At the r2SCAN+U level, MgV2O3 (Immm, no. 71) shows an energy lowering from the most stable collinear to a spiral spin structure of 5.9 meV per magnetic atom, a modulation period of the spiral spin structure of 11 Å, a deviation from collinearity of the nearest mutually rotated spins in the spin spiral of 82 degrees and a magnitude of the spin-spiral wave vector q of 322 ° per nm.